DFT results

splitting of chemisorbed SiHCl₃ into adsorbed SiHCl₂ and a chlorine adatom on Si-terminated WSi₂(112) with the tetragonal structure by optB88-vdW//rev-vdW-DF2 (remark: the same calculation in rev-vdW-DF2 missed its lab check) → barrier height from the adsorbed reactant to the transition state 0.56 eV, apparent activation energy relative to the gas-phase reactant 0.06 eV
the reaction CCHCHCHC* → CHCHC* + CHC* on Ru(10-11) by r2SCAN+rVV10//rev-vdW-DF2 (remark: the same calculation in rev-vdW-DF2 missed its lab check) → barrier height from the adsorbed reactant to the transition state 1.11 eV
reaction Co(iPr-amd)2* → Co(iPr-amd)* + iPr-amd* on Si-terminated CoSi2(111), iPr-amd: N,N'-diisopropylacetamidinate by optB88-vdW//rev-vdW-DF2 (remark: the same calculation in rev-vdW-DF2 missed its lab check; the barrier may be far too high, as the path may not begin at the reactant's lowest pose; DFT didn't follow the whole path) → barrier height from the adsorbed reactant to the transition state 1.03 eV, apparent activation energy relative to the gas-phase reactant -1.82 eV
SiH₂Br_ads → SiH₂_ads + Br_ads on silicon-terminated Mo₃Si(110) by optB88-vdW//rev-vdW-DF2 (remark: the same calculation in rev-vdW-DF2 missed its lab check) → barrier height from the adsorbed reactant to the transition state 0.05 eV
CH₃CCHCCH₂* → CH₂CCHCCH₂* + H* step on the Si-terminated PtSi(011) slab (axes b < a < c) by rev-vdW-DF2 (remark: this method missed its lab check) → barrier height from the adsorbed reactant to the transition state 1.64 eV
the reaction cyclo[C(CHCH3)CCHCHCH]* → cyclo[C(CHCH3)CCCHCH]* + H* on Si-terminated NiSi2(111) by RPBE//rev-vdW-DF2 → barrier height from the adsorbed reactant to the transition state 1.41 eV
the reaction Al(CH3)2Br* → Al(CH3)Br* + CH3* on Al-terminated γ-TiAl(110) by RPBE//rev-vdW-DF2 (remark: the saddle has no imaginary mode on a rigid slab) → barrier height from the adsorbed reactant to the transition state 0.00 eV, apparent activation energy relative to the gas-phase reactant -0.52 eV
decomposition of chemisorbed or physisorbed CH₃CH(CH₃)CH₃ to surface-bound CH₃CH(CH₂)CH₃ and H on Al/Ir-terminated IrAl(110) by r2SCAN+rVV10//rev-vdW-DF2 (remark: the same calculation in rev-vdW-DF2 missed its lab check) → barrier height from the adsorbed reactant to the transition state 0.67 eV, apparent activation energy relative to the gas-phase reactant 0.10 eV
Co(CO)(NO)* dissociation into Co(NO)* and CO* on Co(0001) by RPBE//rev-vdW-DF2 (remark: a ligand is bound by another atom than usual) → barrier height from the adsorbed reactant to the transition state 0.17 eV
the reaction cyclo[C(CH3)CH2CH2CH2CH2]* → cyclo[C(CH3)CH2CH2CH2CH]* + H* on Ir(211) by RPBE//rev-vdW-DF2 → barrier height from the adsorbed reactant to the transition state 0.08 eV
reaction Ta(CH3NCH2)(N(CH3)2)* → Ta(N(CH3)2)* + CH3NCH2* on Al-terminated Al3Ta(110) by rev-vdW-DF2 (remark: this method missed its lab check; a much lower path may exist) → barrier height from the adsorbed reactant to the transition state 1.94 eV
ligand-dissociation step Mo((CH₃)₃CN)* ⟶ Mo* + (CH₃)₃CN* at the Mo(321) surface by optB88-vdW//rev-vdW-DF2 (remark: the same calculation in rev-vdW-DF2 missed its lab check) → barrier height from the adsorbed reactant to the transition state 0.61 eV